ordered InCl0.5Br0.5 (Amm2, no. 38), 2D sheet, 3-layer slab / rev-vdW-DF2 / computed electronic band gap: 1.31 eV
ordered MgSn0.5Si0.5N2 (I-4, no. 82), Cu incorporated on the Mg sublattice (Cu(Mg)) (site 1 of 2), 1 out of 8 / LDA (remark: doubtful: it includes the strain energy of another functional's geometry) / substitution energy: 3.85 eV